Simulation summary

Task: estimate the DFT-r2SCAN result for a Ga atom (bonded to 4 O; 2.84 Å from the defect) at interstitial H (charge -1; as H on metal; nearest metals In at 1.7 Å, Ga at 2.8 Å, Ga at 3.5 Å and Zn at 3.7 Å) in amorphous InGaZnO4 of low density (4.75 g/cm³) (remark: not checked against measurements; a learned potential made the glass; usually not the lowest form at this charge; without the cell's charged background, about 0.2 eV higher per unit of positive charge; with the core hole its sign may differ).
Answer: initial-state Ga 1s core-level shift (CLS) from the mean Ga binding energy in the defect-free film -0.16 eV and Ga 1s binding energy shift in the initial-state approximation, relative to the same atom without the defect -0.30 eV